Calculated properties

* unsupported (101) nanosheet comprising 3 cationic layers of t-Hf0.5Zr0.5O2 (P42/nmc), indexed on a 3.6 × 3.6 × 5.2 Å cell, Hf and Zr in alternate planes, with 4 × (O replaced by 2 F) on each face per 45 Å² cell: r2SCAN+rVV10 (remark: not checked against measurements; it may have no barrier to the lower form; only metastable; the k-mesh can miss a band edge) electron affinity (from the bulk band edge, face with the higher vacuum level) 5.65 eV, electron affinity (from the bulk band edge, face with the lower vacuum level) 5.59 eV
* slab model of the orthorhombic Pca21 HfO2 (001) surface (free-standing, 6 cation layers), polar axis c, 1×2 cell, with 1 × (F⁻ added on the positive face and O replaced by F on the negative face) per 52 Å² cell: one-shot HSE06 on r2SCAN+rVV10 orbitals and geometries (remark: not checked against measurements; the k-mesh can miss a band edge) electron affinity (polarization's negative face) 3.06 eV